Relaxed structures from a DFT study of SiH2(NEt2)2 adsorbed on Ge(100)-(2×1), with one H on each dimer atom

They can include metastable forms and reference structures, such as a clean host or a free molecule. Learned potentials proposed many of the starting structures, and made any amorphous part.

A slab (C8Ge112H70N2Si), relaxed in r2SCAN+rVV10 with the first 64 atoms held:
193
Lattice="15.9997 0 0 0 15.9997 0 0 0 35" pbc="T T F"
H 0.803 2 5
H 3.196 2 5
H 4.803 2 5
H 7.196 2 5
H 8.803 2 5
H 11.196 2 5
H 12.803 2 5
H 15.196 2 5
H 0.8 6 5.007
H 3.2 6 5.007
H 4.8 6 5.007
H 7.2 6 5.007
H 8.8 6 5.007
H 11.2 6 5.007
H 12.8 6 5.007
H 15.2 6 5.007
H 0.803 10 5
H 3.196 10 5
H 4.803 10 5
H 7.196 10 5
H 8.803 10 5
H 11.196 10 5
H 12.803 10 5
H 15.196 10 5
H 0.8 14 5.007
H 3.2 14 5.007
H 4.8 14 5.007
H 7.2 14 5.007
H 8.8 14 5.007
H 11.2 14 5.007
H 12.8 14 5.007
H 15.2 14 5.007
Ge 2 2 5.937
Ge 6 2 5.937
Ge 10 2 5.937
Ge 14 2 5.937
Ge 2 6 5.937
Ge 6 6 5.937
Ge 10 6 5.937
Ge 14 6 5.937
Ge 2 10 5.937
Ge 6 10 5.937
Ge 10 10 5.937
Ge 14 10 5.937
Ge 2 14 5.937
Ge 6 14 5.937
Ge 10 14 5.937
Ge 14 14 5.937
Ge 2 0 7.352
Ge 6 0 7.352
Ge 10 0 7.352
Ge 14 0 7.352
Ge 2 4 7.352
Ge 6 4 7.352
Ge 10 4 7.352
Ge 14 4 7.352
Ge 2 8 7.352
Ge 6 8 7.352
Ge 10 8 7.352
Ge 14 8 7.352
Ge 2 12 7.352
Ge 6 12 7.352
Ge 10 12 7.352
Ge 14 12 7.352
Ge 0.001 0.033 8.761
Ge 4 0.032 8.761
Ge 8 0.033 8.761
Ge 12 0.032 8.759
Ge 0 3.967 8.761
Ge 4 3.967 8.762
Ge 7.999 3.967 8.761
Ge 12.001 3.969 8.758
Ge 0 8.029 8.759
Ge 3.999 8.032 8.759
Ge 8.001 8.031 8.758
Ge 12 8.031 8.758
Ge -0.001 11.969 8.758
Ge 4.001 11.972 8.761
Ge 8 11.971 8.759
Ge 12.001 11.966 8.757
Ge 0.001 5.998 10.088
Ge 3.997 6 10.086
Ge 8 6 10.084
Ge 11.997 6 10.084
Ge 0.001 14 10.085
Ge 4.004 14.003 10.091
Ge 7.998 14.002 10.088
Ge 12.006 13.997 10.08
Ge 0.004 2.001 10.262
Ge 4.002 1.999 10.263
Ge 7.994 1.999 10.263
Ge 12.001 2.001 10.255
Ge 4 10.002 10.254
Ge 8.003 10.001 10.251
Ge 12.001 9.999 10.254
Ge 15.996 10 10.252
Ge 5.999 6.002 11.444
Ge 9.999 5.997 11.45
Ge 13.997 6.002 11.446
Ge 2 13.999 11.447
Ge 10.007 13.993 11.437
Ge 14.002 14.001 11.45
Ge 2 5.996 11.455
Ge 6.002 14.011 11.461
Ge 2.004 2.001 11.729
Ge 5.997 1.996 11.735
Ge 10.001 2.001 11.715
Ge 14 1.999 11.719
Ge 1.995 10.001 11.709
Ge 6.004 10.005 11.709
Ge 10.002 9.997 11.714
Ge 13.999 10.001 11.717
Ge 2.003 4.119 13.028
Ge 5.997 4.124 13.006
Ge 9.996 4.115 13.012
Ge 13.994 4.119 13.003
Ge 1.995 7.89 13.001
Ge 6.004 7.891 12.995
Ge 9.999 7.881 13.006
Ge 13.996 7.883 13.007
Ge 1.997 12.112 13.002
Ge 6.003 12.115 13.003
Ge 10.004 12.114 13.001
Ge 14.001 12.118 13.008
Ge 2.004 15.877 13.01
Ge 6 15.883 13.043
Ge 10.008 15.877 12.987
Ge 14.002 15.882 13.012
Ge 4.01 4.788 14.267
Ge 7.992 4.757 14.263
Ge 11.997 4.75 14.271
Ge 15.989 4.759 14.265
Ge 11.997 7.247 14.269
Ge 4.001 7.276 14.254
Ge 7.997 7.25 14.264
Ge 15.998 7.254 14.267
Ge 0.002 12.75 14.269
Ge 3.999 12.733 14.262
Ge 8.005 12.745 14.261
Ge 12 12.752 14.267
Ge 0.004 15.246 14.271
Ge 3.99 15.222 14.28
Ge 8.027 15.237 14.261
Ge 11.997 15.248 14.265
H 5.444 1.988 15.634
H 7.979 4.221 15.7
H 12.002 4.214 15.714
H 15.958 4.229 15.709
H 4.04 4.307 15.724
H -0.001 7.787 15.71
H 4.003 7.809 15.698
H 7.995 7.786 15.707
H 11.998 7.783 15.712
H 0.004 12.213 15.711
H 3.996 12.193 15.703
H 8.009 12.211 15.705
H 11.997 12.217 15.71
H 3.94 15.714 15.734
H 0.006 15.78 15.716
H 8.101 15.752 15.703
H 11.985 15.786 15.707
H 3.149 2.237 16.116
H 9.216 1.885 16.324
H 6.223 0.075 16.959
Si 5.696 1.466 17.011
H 2.198 1.169 17.122
C 2.931 1.988 17.159
H 1.404 3.511 17.327
C 9.38 2.173 17.365
H 9.531 3.254 17.393
H 5.967 4.151 17.526
H 10.302 1.7 17.712
N 4.167 1.543 17.782
N 6.924 2.324 17.84
C 2.309 3.196 17.85
H 3.01 4.033 17.862
H 7.636 4.29 18.029
H 8.104 0.655 18.191
C 8.2 1.743 18.234
C 6.715 3.721 18.204
H 4.048 14.843 18.361
H 2.424 15.503 18.577
H 2.032 2.972 18.881
C 3.432 15.484 18.995
C 4.032 0.884 19.078
H 8.412 1.993 19.282
H 5.029 0.827 19.529
C 6.253 3.91 19.644
H 3.436 1.507 19.756
H 5.284 3.432 19.795
H 6.156 4.972 19.884
H 3.371 15.032 19.987
H 6.964 3.472 20.347

A slab (C8Ge112H70N2Si), relaxed in r2SCAN+rVV10 with the first 64 atoms held:
193
Lattice="15.9997 0 0 0 15.9997 0 0 0 35" pbc="T T F"
H 0.803 2 5
H 3.196 2 5
H 4.803 2 5
H 7.196 2 5
H 8.803 2 5
H 11.196 2 5
H 12.803 2 5
H 15.196 2 5
H 0.8 6 5.007
H 3.2 6 5.007
H 4.8 6 5.007
H 7.2 6 5.007
H 8.8 6 5.007
H 11.2 6 5.007
H 12.8 6 5.007
H 15.2 6 5.007
H 0.803 10 5
H 3.196 10 5
H 4.803 10 5
H 7.196 10 5
H 8.803 10 5
H 11.196 10 5
H 12.803 10 5
H 15.196 10 5
H 0.8 14 5.007
H 3.2 14 5.007
H 4.8 14 5.007
H 7.2 14 5.007
H 8.8 14 5.007
H 11.2 14 5.007
H 12.8 14 5.007
H 15.2 14 5.007
Ge 2 2 5.937
Ge 6 2 5.937
Ge 10 2 5.937
Ge 14 2 5.937
Ge 2 6 5.937
Ge 6 6 5.937
Ge 10 6 5.937
Ge 14 6 5.937
Ge 2 10 5.937
Ge 6 10 5.937
Ge 10 10 5.937
Ge 14 10 5.937
Ge 2 14 5.937
Ge 6 14 5.937
Ge 10 14 5.937
Ge 14 14 5.937
Ge 2 0 7.352
Ge 6 0 7.352
Ge 10 0 7.352
Ge 14 0 7.352
Ge 2 4 7.352
Ge 6 4 7.352
Ge 10 4 7.352
Ge 14 4 7.352
Ge 2 8 7.352
Ge 6 8 7.352
Ge 10 8 7.352
Ge 14 8 7.352
Ge 2 12 7.352
Ge 6 12 7.352
Ge 10 12 7.352
Ge 14 12 7.352
Ge 0 0.033 8.761
Ge 4 0.032 8.759
Ge 8.001 0.033 8.762
Ge 11.999 0.034 8.762
Ge 0.001 3.966 8.759
Ge 4 3.968 8.759
Ge 8.001 3.968 8.762
Ge 11.999 3.968 8.763
Ge 0.001 8.031 8.757
Ge 3.999 8.031 8.757
Ge 8 8.031 8.759
Ge 12 8.029 8.76
Ge 0.001 11.97 8.758
Ge 3.999 11.967 8.758
Ge 8 11.971 8.759
Ge 11.999 11.97 8.761
Ge 0.003 5.999 10.082
Ge 3.998 6 10.083
Ge 8.001 6 10.087
Ge 11.998 5.999 10.09
Ge 0 14 10.086
Ge 3.999 13.999 10.083
Ge 8.002 14.002 10.088
Ge 11.998 14.002 10.089
Ge 0.004 10.001 10.25
Ge 3.999 1.999 10.257
Ge 8.005 2 10.264
Ge 11.997 2 10.265
Ge 15.997 2 10.261
Ge 3.998 9.999 10.253
Ge 7.998 10 10.252
Ge 12 9.999 10.253
Ge 2 5.999 11.449
Ge 5.997 6.002 11.443
Ge 14.005 5.997 11.443
Ge 2 13.998 11.447
Ge 5.998 13.997 11.445
Ge 9.997 6 11.457
Ge 10 14.006 11.457
Ge 14 14.001 11.45
Ge 2 2 11.721
Ge 6 1.999 11.719
Ge 10.001 2.003 11.739
Ge 13.997 2.002 11.727
Ge 2 9.998 11.716
Ge 5.997 9.998 11.712
Ge 9.997 10 11.711
Ge 14.005 10.001 11.706
Ge 1.999 4.119 13.01
Ge 5.996 4.121 13
Ge 10.003 4.126 13.03
Ge 13.996 4.124 13.014
Ge 2 7.882 13.008
Ge 5.997 7.883 13.003
Ge 9.996 7.891 13.008
Ge 14.009 7.887 12.989
Ge 2.001 12.115 13.005
Ge 5.996 12.112 13.002
Ge 9.999 12.112 13.002
Ge 14.004 12.112 13.001
Ge 2.001 15.88 13.008
Ge 5.997 15.878 13.005
Ge 10 15.881 13.033
Ge 14 15.88 13.016
Ge 12.011 7.273 14.248
Ge -0.001 4.755 14.272
Ge 4.001 4.753 14.268
Ge 7.987 4.761 14.268
Ge 12.006 4.785 14.276
Ge 4.001 7.249 14.268
Ge 7.994 7.254 14.269
Ge 15.998 7.251 14.267
Ge 0.001 12.745 14.266
Ge 4 12.748 14.267
Ge 7.997 12.735 14.262
Ge 12.002 12.731 14.262
Ge 0.003 15.24 14.269
Ge 3.999 15.243 14.269
Ge 7.988 15.228 14.27
Ge 12.007 15.223 14.278
H 10.893 1.975 15.598
H 0.007 4.222 15.715
H 4.007 4.218 15.71
H 7.941 4.237 15.711
H 12.005 4.291 15.727
H 4.003 7.785 15.71
H 7.979 7.787 15.713
H 12.039 7.831 15.682
H 15.992 7.792 15.708
H 0 12.209 15.708
H 4.001 12.211 15.709
H 7.996 12.2 15.704
H 12.003 12.194 15.704
H 7.951 15.733 15.722
H 12.031 15.724 15.732
H 0.011 15.765 15.714
H 4.001 15.779 15.711
H 13.146 2.204 16.222
H 9.449 1.328 16.381
C 10.248 2.067 16.476
H 9.807 3.064 16.464
H 9.796 5.659 16.951
H 13.933 3.454 17.166
C 13.358 2.527 17.253
H 11.466 6.044 17.302
H 10.148 8.098 17.3
H 15.127 1.288 17.388
H 11.439 0.839 17.798
C 11.037 1.859 17.763
C 10.469 6.014 17.751
C 14.208 1.471 17.95
N 12.11 2.829 17.934
H 13.678 0.52 18.035
H 7.819 5.203 18.083
C 10.066 7.426 18.156
H 8.273 3.523 18.38
H 9.033 7.47 18.507
H 10.351 1.938 18.616
C 8.085 4.485 18.862
N 10.516 5.073 18.862
H 14.477 1.799 18.955
H 13.145 4.897 18.951
H 10.714 7.797 18.953
Si 11.902 4.09 19.083
H 7.221 4.378 19.52
C 9.302 4.946 19.657
H 9.069 5.899 20.149
H 11.722 3.546 20.457
H 9.507 4.233 20.459

A slab (C8Ge112H70N2Si), relaxed in r2SCAN+rVV10 with the first 64 atoms held:
193
Lattice="15.9997 0 0 0 15.9997 0 0 0 35" pbc="T T F"
H 0.803 2 5
H 3.196 2 5
H 4.803 2 5
H 7.196 2 5
H 8.803 2 5
H 11.196 2 5
H 12.803 2 5
H 15.196 2 5
H 0.8 6 5.007
H 3.2 6 5.007
H 4.8 6 5.007
H 7.2 6 5.007
H 8.8 6 5.007
H 11.2 6 5.007
H 12.8 6 5.007
H 15.2 6 5.007
H 0.803 10 5
H 3.196 10 5
H 4.803 10 5
H 7.196 10 5
H 8.803 10 5
H 11.196 10 5
H 12.803 10 5
H 15.196 10 5
H 0.8 14 5.007
H 3.2 14 5.007
H 4.8 14 5.007
H 7.2 14 5.007
H 8.8 14 5.007
H 11.2 14 5.007
H 12.8 14 5.007
H 15.2 14 5.007
Ge 2 2 5.937
Ge 6 2 5.937
Ge 10 2 5.937
Ge 14 2 5.937
Ge 2 6 5.937
Ge 6 6 5.937
Ge 10 6 5.937
Ge 14 6 5.937
Ge 2 10 5.937
Ge 6 10 5.937
Ge 10 10 5.937
Ge 14 10 5.937
Ge 2 14 5.937
Ge 6 14 5.937
Ge 10 14 5.937
Ge 14 14 5.937
Ge 2 0 7.352
Ge 6 0 7.352
Ge 10 0 7.352
Ge 14 0 7.352
Ge 2 4 7.352
Ge 6 4 7.352
Ge 10 4 7.352
Ge 14 4 7.352
Ge 2 8 7.352
Ge 6 8 7.352
Ge 10 8 7.352
Ge 14 8 7.352
Ge 2 12 7.352
Ge 6 12 7.352
Ge 10 12 7.352
Ge 14 12 7.352
Ge 0 0.031 8.759
Ge 4.001 0.032 8.761
Ge 7.999 0.032 8.761
Ge 12.001 0.031 8.758
Ge 0 3.97 8.758
Ge 4.001 3.968 8.761
Ge 7.999 3.969 8.761
Ge 12.001 3.969 8.758
Ge 0 8.031 8.76
Ge 4.001 8.031 8.761
Ge 7.999 8.032 8.761
Ge 12.001 8.032 8.758
Ge -0.001 11.964 8.758
Ge 4.002 11.97 8.761
Ge 7.998 11.97 8.762
Ge 12.002 11.967 8.757
Ge 0.002 6 10.087
Ge 4.003 6 10.088
Ge 7.998 6 10.089
Ge 12.003 6.001 10.082
Ge 4.005 14.001 10.089
Ge 7.995 14.001 10.09
Ge 12.003 13.997 10.08
Ge 15.996 13.996 10.08
Ge 4.006 2 10.261
Ge 7.997 2 10.259
Ge 12.001 2.001 10.254
Ge 15.998 2.002 10.253
Ge 0.002 9.998 10.259
Ge 4.001 10.001 10.258
Ge 7.997 10.001 10.26
Ge 12.003 10 10.254
Ge 10.004 6.002 11.443
Ge 14.001 6 11.449
Ge 1.996 13.991 11.437
Ge 10.004 13.994 11.439
Ge 14 13.999 11.448
Ge 2.002 6 11.45
Ge 5.999 5.997 11.458
Ge 6 14.011 11.465
Ge 1.998 2.003 11.709
Ge 6.003 2 11.733
Ge 10.002 2.002 11.712
Ge 14 2 11.717
Ge 2.002 9.997 11.723
Ge 5.997 10.003 11.726
Ge 10.004 10.001 11.714
Ge 14.001 10 11.72
Ge 2.003 4.115 13.006
Ge 6.003 4.117 13.024
Ge 10.003 4.12 12.999
Ge 14 4.117 13.008
Ge 2.005 7.878 13.014
Ge 5.996 7.883 13.014
Ge 10.005 7.885 13.002
Ge 14.001 7.881 13.009
Ge 2 12.118 13.009
Ge 6 12.123 13.017
Ge 10.003 12.116 13.004
Ge 14 12.118 13.009
Ge 1.99 15.88 12.98
Ge 6.005 15.89 13.04
Ge 10.006 15.879 12.987
Ge 13.999 15.883 13.007
Ge 0.003 4.749 14.267
Ge 3.997 4.739 14.281
Ge 8.012 4.768 14.261
Ge 11.999 4.752 14.267
Ge 0.001 7.245 14.27
Ge 4.001 7.237 14.283
Ge 12 7.247 14.268
Ge 8.005 7.258 14.262
Ge 0.001 12.755 14.268
Ge 3.996 12.762 14.274
Ge 8.008 12.754 14.269
Ge 11.999 12.755 14.268
Ge 8.028 15.246 14.268
Ge 11.997 15.25 14.263
Ge 0.003 15.25 14.261
Ge 3.973 15.259 14.259
H 0.003 4.213 15.71
H 3.98 4.188 15.716
H 11.994 4.216 15.71
H 8.044 4.254 15.706
H 0 7.778 15.714
H 3.999 7.776 15.725
H 8.012 7.789 15.707
H 11.997 7.783 15.711
H 0.002 12.223 15.712
H 3.992 12.229 15.719
H 8.014 12.221 15.714
H 11.997 12.22 15.711
H 0.016 15.791 15.702
H 3.887 15.808 15.693
H 8.113 15.775 15.708
H 11.988 15.788 15.705
H 6.036 1.478 15.882
H 5.9 15.154 16.532
H 6.147 5.535 16.709
H 8.132 2.319 16.891
Si 6.759 1.802 17.145
H 6.886 14.241 17.65
C 6.173 15.074 17.588
H 4.166 2.077 17.797
C 6.05 5.571 17.797
N 6.825 0.309 17.99
N 5.977 3.078 17.98
H 4.993 5.706 18.034
H 9.592 0.259 18.107
H 4.491 13.799 18.077
H 4.004 3.759 18.241
H 7.683 4.231 18.184
H 6.585 6.451 18.16
H 4.173 15.529 18.277
C 4.606 2.861 18.425
C 6.619 4.304 18.428
H 8.982 14.627 18.391
C 4.926 14.748 18.401
C 9.071 15.625 18.826
C 7.7 0.209 19.154
H 6.561 4.391 19.522
H 5.153 14.666 19.466
H 7.822 1.211 19.582
H 9.686 15.544 19.725
C 4.495 2.449 19.89
H 7.212 15.611 19.933
H 5.049 1.525 20.063
H 3.451 2.285 20.167
H 4.897 3.218 20.551

A slab (C8Ge112H70N2Si), relaxed in r2SCAN+rVV10 with the first 64 atoms held:
193
Lattice="15.9997 0 0 0 15.9997 0 0 0 35" pbc="T T F"
H 0.803 2 5
H 3.196 2 5
H 4.803 2 5
H 7.196 2 5
H 8.803 2 5
H 11.196 2 5
H 12.803 2 5
H 15.196 2 5
H 0.8 6 5.007
H 3.2 6 5.007
H 4.8 6 5.007
H 7.2 6 5.007
H 8.8 6 5.007
H 11.2 6 5.007
H 12.8 6 5.007
H 15.2 6 5.007
H 0.803 10 5
H 3.196 10 5
H 4.803 10 5
H 7.196 10 5
H 8.803 10 5
H 11.196 10 5
H 12.803 10 5
H 15.196 10 5
H 0.8 14 5.007
H 3.2 14 5.007
H 4.8 14 5.007
H 7.2 14 5.007
H 8.8 14 5.007
H 11.2 14 5.007
H 12.8 14 5.007
H 15.2 14 5.007
Ge 2 2 5.937
Ge 6 2 5.937
Ge 10 2 5.937
Ge 14 2 5.937
Ge 2 6 5.937
Ge 6 6 5.937
Ge 10 6 5.937
Ge 14 6 5.937
Ge 2 10 5.937
Ge 6 10 5.937
Ge 10 10 5.937
Ge 14 10 5.937
Ge 2 14 5.937
Ge 6 14 5.937
Ge 10 14 5.937
Ge 14 14 5.937
Ge 2 0 7.352
Ge 6 0 7.352
Ge 10 0 7.352
Ge 14 0 7.352
Ge 2 4 7.352
Ge 6 4 7.352
Ge 10 4 7.352
Ge 14 4 7.352
Ge 2 8 7.352
Ge 6 8 7.352
Ge 10 8 7.352
Ge 14 8 7.352
Ge 2 12 7.352
Ge 6 12 7.352
Ge 10 12 7.352
Ge 14 12 7.352
Ge -0.001 0.032 8.759
Ge 4 0.037 8.752
Ge 8.001 0.03 8.759
Ge 12 0.027 8.763
Ge -0.001 3.97 8.761
Ge 4 3.969 8.756
Ge 8.001 3.969 8.759
Ge 12 3.97 8.762
Ge -0.001 8.032 8.761
Ge 4 8.03 8.756
Ge 8.001 8.032 8.761
Ge 12 8.033 8.763
Ge -0.001 11.968 8.761
Ge 4 11.967 8.756
Ge 8.001 11.968 8.761
Ge 12 11.967 8.763
Ge 4 5.999 10.082
Ge 8.001 6.001 10.087
Ge 12 6.003 10.091
Ge 15.996 6.002 10.089
Ge 4.001 14.005 10.07
Ge 8.005 13.999 10.087
Ge 12.001 13.996 10.095
Ge 15.996 14.001 10.087
Ge 0 2.001 10.255
Ge 3.999 2.002 10.251
Ge 8 2 10.254
Ge 12.001 1.999 10.257
Ge 4.001 9.997 10.25
Ge 8.004 10 10.261
Ge 12 10 10.268
Ge 15.995 9.999 10.261
Ge 2.001 5.999 11.445
Ge 5.999 5.999 11.445
Ge 2.006 14.01 11.433
Ge 5.995 14.004 11.433
Ge 9.999 6.004 11.454
Ge 13.999 6.007 11.459
Ge 10.001 13.995 11.461
Ge 14.001 13.995 11.461
Ge 2.002 2.001 11.713
Ge 5.997 2.002 11.71
Ge 9.999 1.998 11.716
Ge 14.001 1.999 11.718
Ge 2.002 9.997 11.71
Ge 5.999 9.998 11.713
Ge 10 10.003 11.735
Ge 13.999 10 11.735
Ge 2.002 4.117 13.003
Ge 5.997 4.115 13.003
Ge 9.999 4.114 13.005
Ge 14 4.115 13.008
Ge 2.003 7.881 13.003
Ge 5.998 7.88 13.005
Ge 9.998 7.882 13.024
Ge 13.999 7.884 13.032
Ge 2.012 12.123 12.977
Ge 5.992 12.122 12.986
Ge 10.001 12.12 13.036
Ge 14 12.116 13.033
Ge 2.004 15.885 13.002
Ge 5.994 15.883 12.993
Ge 10 15.884 13.011
Ge 14.001 15.884 13.012
Ge 0.029 12.758 14.247
Ge 0.003 4.744 14.265
Ge 7.997 4.742 14.264
Ge 11.998 4.741 14.269
Ge 4 4.751 14.267
Ge 0.011 7.238 14.271
Ge 4 7.246 14.267
Ge 7.991 7.236 14.269
Ge 11.995 7.235 14.285
Ge 3.999 12.753 14.255
Ge 7.974 12.759 14.263
Ge 12.004 12.767 14.296
Ge 4.002 15.247 14.263
Ge 0.007 15.25 14.265
Ge 7.99 15.255 14.257
Ge 12 15.258 14.278
H 0.007 4.209 15.708
H 4 4.214 15.708
H 7.995 4.207 15.707
H 11.997 4.202 15.71
H 11.98 7.746 15.735
H 0.047 7.755 15.719
H 3.999 7.783 15.709
H 7.967 7.751 15.717
H 0.118 12.221 15.681
H 3.996 12.209 15.695
H 7.902 12.222 15.701
H 12.003 12.254 15.743
H 0.012 15.776 15.712
H 4.005 15.782 15.705
H 7.972 15.812 15.69
H 12.002 15.8 15.719
H 9.966 10.832 16.041
H 13.023 10.177 16.262
H 14.734 10.612 16.275
H 9.841 13.227 16.635
H 14.243 8.982 16.728
H 9.253 9.399 16.79
C 13.965 10.036 16.794
H 14.158 12.807 16.784
C 9.952 10.224 16.949
H 10.95 9.803 17.084
C 10.015 13.435 17.703
H 10.864 14.126 17.732
H 8.573 15.049 17.77
C 14.146 12.883 17.883
H 0.097 13.805 17.957
H 8.508 11.377 18.059
H 0.146 12.055 18.135
H 13.642 13.828 18.109
C 9.548 11.051 18.166
H 7.907 13.489 18.243
C 13.841 10.452 18.257
C 8.794 14.121 18.302
N 10.388 12.216 18.406
C 15.578 12.95 18.396
N 13.358 11.81 18.469
H 14.813 10.312 18.749
H 13.149 9.774 18.765
H 9.576 10.413 19.055
Si 11.871 12.131 19.268
H 8.975 14.356 19.352
H 15.59 13.055 19.483
H 12.049 13.477 19.87
H 11.679 11.02 20.234
